With r2SCAN meta-GGA, we obtain for Pb5Sn(CO3)6 (Cm) a theoretical density of 6.37 g cm⁻³, an energy above the convex hull of competing phases of 46 meV/atom and an energy of cohesion of 5.26 eV/atom.